Calculated properties

rev-vdW-DF2//r²SCAN+rVV10 run on hydroxylated monoclinic HfO2(001), with 7.6 bridging OH per nm², etch step *Hf + *OH + HF(g) + NH3(g) → *Hf-F + H2O(g) + NH3(g) (HF turning OH into H2O, with NH3 as the proton's relay), 1.06 nm² cell (remark: not checked against measurements; a better way to the gas may need less; the product is barely a minimum) finished: desorption energy of both gaseous products = 1.89 eV
HISS run on interstitial fluorine in low-density amorphous InGaZnO4 (5.24 g/cm³) (remark: a learned potential made the glass; not checked against measurements; a lower hop is often missed; one hop doesn't show how mobile it is) finished: standard deviation over sites of the lowest single-hop barrier (charge -1, F moves to another place) = 0.56 eV
rev-vdW-DF2 run on bare AlN(10-10), ordered monolayer of the phosphonic acid C6H2F5O3P (R-PO(OH)2 → RPO3H* + H*, R = pentafluorophenyl, H* on a surface anion), 3.24 molecules per nm², 2 per cell (remark: this kind of calculation missed its lab check; such changes were mostly too negative; protons moved, so the layer isn't quite the equation's product) finished: change in work function on coating (the step in the vacuum level, with no band bending) = 2.29 eV
LDA run on HfO2 in the tetragonal P42/nmc structure with Gd replacing 6.25% of the cations, charge-balanced by vacancies on 1.56% of the O sites, clamped to the polar phase's (111) plane at -3% biaxial strain, in its own lowest orientation, one quasi-random Hf30Gd2O63 cell (remark: the same calculation in r2SCAN+rVV10 missed its lab check; the tetragonal cell is distorted, and is tetragonal only on average) finished: energy relative to the polar Pca21 film = -26.8 meV per formula unit
r²SCAN+rVV10 run on clean InN(000-1) with a 2×2 In-adatom reconstruction, reaction Al(CH3)3(g) → Al(CH3)2* + CH3* (dissociative adsorption; Al(CH3)2 goes to the N rest atom and CH3 to the In adatom) at an adatom and the nearest rest atom (bare In and bare N), 1.30 nm² cell finished: Bader charge of the reacting N atom at the transition state = -1.79 e, Bader charge of the reacting In atom at the transition state = 1.38 e, Bader charge of the reacting Al atom at the transition state = 2.41 e, Bader charge of the reacting C atom at the transition state = -0.72 e
LAK ΔSCF on r²SCAN geometries run on amorphous In-Ga-Zn oxide (In:Ga:Zn = 1:4:1), O atom (neighbours Ga at 1.84 Å (which has 4 O), Ga at 1.88 Å (4 O), In at 2.15 Å (6 O)), defect-free, quenched sample 8 (remark: not checked against measurements; a learned potential made the glass) finished: core-level O 1s binding-energy shift (relative to its element's mean in the defect-free film) = -0.14 eV
PBEsol on HSE06 geometries run on corundum (Al2O3), Cd incorporated on the Al sublattice, charge +1, spin 1, about C3 symmetry finished: net spin on all the Al atoms = -0.01 electrons, net spin on all the Cd atoms = 0.25 electrons, net spin on all the O atoms = 1.76 electrons
PBE0-D3(BJ)/SMD//B3LYP-D4 with no outer waters and a literature proton hydration energy run on acid dissociation [Ru(C3H2O4)2(H2O)2]⁻ ⇌ [Ru(C3H2O4)2(OH)(H2O)]²⁻ + H⁺ in aqueous solution, ligand, in any protonation state: malonate (remark: the same calculation in ωB97M-V/SMD missed its lab check; the method's mean absolute error on like measurements is 4.1 log units) finished: pKa at 25 °C = 7.3
HSE06 ΔSCF on r²SCAN+rVV10 geometries run on hydroxylated anatase TiO2 (001) facet with 4.7 singly coordinated OH groups per nm², surface O atom (bonded to H and 2 Ti; 0.9 Å below the adsorbate-free surface's top heavy atom) beside reacted MeSO3H (split into CH3O3S (on Ti) and H (on O)), coverage 0.78 per nm² (remark: its lab check passed, but had no case like this; the real surface's full reconstruction is left out; other products may be lower) finished: core-level O 1s binding energy (from the vacuum level of the adsorbate-free surface, calibrated to one measured line) = 537.07 eV, core-level O 1s binding-energy shift (relative to the substrate's own line) = 1.32 eV
ωB97X-D3(BJ) run on gaseous VCpF⁻, quintet, anion of: (cyclopentadienyl)fluorovanadium (remark: a ground state's spin is unsure; the ion is at best metastable) finished: Hirshfeld charge on the V atom = -0.15 e, Hirshfeld charge on the cyclopentadienyl ligand = -0.44 e, Hirshfeld charge on the F atom = -0.41 e, Hirshfeld spin population on the V atom = 3.56, Hirshfeld spin population on the cyclopentadienyl ligand = 0.38, Hirshfeld spin population on the F atom = 0.07
harmonic transition-state theory on optB88-vdW//rev-vdW-DF2 run on the reaction AlH(CH3)2* → Al(CH3)2* + H* on Al/Co-terminated CoAl(110) precovered with 6.6 CH3 per nm², 0.91 nm² cell (remark: the same calculation in rev-vdW-DF2 missed its lab check on clean surfaces' barriers; the layer rearranges into a higher form than its reference, and a lower one may exist; an adsorbed state may be short-lived) finished: log10 of the backward rate constant in s⁻¹ (300 °C, per site at unit coverages) = 11.9
LAK with a full core hole on r²SCAN geometries run on amorphous mixed oxide of indium, gallium and zinc in the atomic proportions 4:2:3, O atom (of a hydroxyl; neighbours In at 2.13 Å (which has 5 O), Zn at 2.16 Å (4 O), In at 2.22 Å (5 O); H at 0.976 Å; 0.98 Å from the defect) at interstitial H (charge +1; as a hydroxyl; nearest metals In at 2.6 Å, In at 2.7 Å, Zn at 2.9 Å, In at 3.2 Å and In at 3.3 Å), 1 eV broadening, energy scale calibrated to ZnO's measured peak (remark: not checked against measurements; a learned potential made the glass) finished: peak cross-section of the O K-edge absorption (1st of 3 peaks) = 1.15 Mb, peak cross-section of the O K-edge absorption (2nd of 3 peaks) = 1.16 Mb, peak cross-section of the O K-edge absorption (3rd of 3 peaks) = 0.53 Mb
r²SCAN+rVV10 on r²SCAN geometries run on fluorinated monoclinic ZrO2(-111), with 18.0 F per nm², recoil ejection of F from the surface, kick along the outward normal to the F atom, which has 2 F-Zr bonds to the surface and lies 0.86 Å below the highest atom, 1.33 nm² cell at 0 K (remark: not checked against measurements) finished: frozen-atom removal energy (to take neutral F far away with every atom frozen) = 6.97 eV
optB88-vdW//rev-vdW-DF2 run on SiF3CH3 bound to the Si-terminated (210) face of HfSi (unit cell with b < c < a) (remark: the same calculation in rev-vdW-DF2 missed its lab check) finished: adsorption energy (negative if bound) = -0.66 eV, formation energy (against CH4(g), SiH4(g), HF(g) and H2(g)) = -4.68 eV
r²SCAN+rVV10 run on polar orthorhombic (Pca21) HfO2 with Ca on 3.12% of the cation sites and Ta on 6.25% of the cation sites, stress-free, one quasi-random Hf29Ta2CaO64 cell, lowest unconstrained path found for polarization reversal in 32 formula units finished: volume per cation site (at the transition state) = 32.88 Å³, calculated band gap (at the transition state) = 4.26 eV
RPBE on r²SCAN+rVV10 geometries run on a shorted capacitor of wurtzite Al0.86Sc0.14N (0001) between N-ended MoN(0001) electrodes, 8 cation planes thick, ordered alloy with zigzag chains of the rarer cation, NiAs-type MoN strained to fit the film, abrupt single-domain model (remark: the same calculation in r2SCAN+rVV10 missed its lab check; an electrode reconstructed; sensitive to spin; includes any change in the interface's bonding) finished: change in the electron barrier on polarization switching (pointing away from the electrode minus toward it) = -0.68 eV
r²SCAN with semicore states run on amorphous In-Ga-O with In:Ga = 1:5, In atom (bonded to 6 O at 2.09 to 2.52 Å), defect-free, quenched sample 5 (remark: such values missed their lab check, which had only other elements; a learned potential made the glass) finished: quadrupole coupling C_Q of ¹¹⁵In = 261 MHz
r²SCAN run on an O vacancy with added 2 H near the interface of monoclinic HfO2(001) on amorphous SiO2, 0.7 Å into the monoclinic HfO2 from interface 1 (remark: one site in one model; not checked against measurements) finished: binding energy (positive if bound) relative to 2 separate atoms of interstitial H 4.7 Å into the monoclinic HfO2 (Fermi level at mid-gap of monoclinic HfO2) = 1.21 eV, binding energy (positive if bound) relative to 2 separate atoms of interstitial H 4.7 Å into the monoclinic HfO2 (Fermi level at the CBM of monoclinic HfO2) = 1.56 eV
G0W0@ωB97X-D3(BJ)//ωB97X-D3(BJ) run on gaseous WO2H(OiPr), name: hydrido(isopropoxo)dioxotungsten (remark: not checked against measurements) finished: binding energy of occupied level 13 (counted from the highest, with levels of like energy grouped) = 15.8 eV, binding energy of occupied level 14 (counted from the highest, with levels of like energy grouped) = 16.6 eV, binding energy of occupied level 15 (counted from the highest, with levels of like energy grouped) = 17.4 eV, binding energy of occupied level 16 (counted from the highest, with levels of like energy grouped) = 20.4 eV, binding energy of occupied level 17 (counted from the highest, with levels of like energy grouped) = 23.3 eV, binding energy of occupied level 18 (counted from the highest, with levels of like energy grouped) = 25.4 eV
HSE06 on r²SCAN geometries run on amorphous In-Zn-O with In:Zn = 2:1, O atom (bonded to 2 In and 2 Zn; 3.87 Å from the defect) at interstitial H (charge +1; as a hydroxyl; nearest metals Zn at 2.3 Å, In at 2.6 Å, In at 2.7 Å, In at 2.8 Å and In at 3.0 Å) (remark: such values missed their lab check; a learned potential made the glass) finished: quadrupole coupling C_Q of ¹⁷O = 1.43 MHz
r²SCAN on HSE06 geometries run on wurtzite GaN (P63mc), Li on Ga's site next to Si on Ga's site, charge 0, spin 1/2, about Cs symmetry, nucleus: N with 4 Ga at 1.95 to 1.96 Å, 2.99 Å from the atom with the most spin, mean of 2 alike finished: quadrupole coupling eQVzz/h of ¹⁴N = 0.24 MHz, net spin on the atom (in its Voronoi cell) = 0.049 electrons
PBEsol at r²SCAN's lattice run on rutile SnO2 (P42/mnm), F on O's site next to N on O's site, charge 0, C2v symmetry, local vibrational mode: the highest of 3 (remark: its lab check passed, but had no case like this; may lie within the host's longitudinal optical band) finished: harmonic wavenumber = 795 cm-1
ωB97M-V/SMD//B3LYP-D4 with no outer waters run on [Al(C6H4O2)3]³⁻ anion in water, octahedral, singlet, ligand bound by 6 phenolic O; ligand, in any protonation state: catecholate finished: intrinsic atomic orbital charge on Al = 1.34 e, mean intrinsic atomic orbital charge per catecholate ligand = -1.45 e
PW6B95-D3(BJ)//ωB97X-D3(BJ) run on the gas-phase addition RuOF4 + NH3 → Ru(NH2)(OH)F4 (remark: not checked against measurements; spin-contaminated) finished: reaction enthalpy at 298 K = -24.9 kJ/mol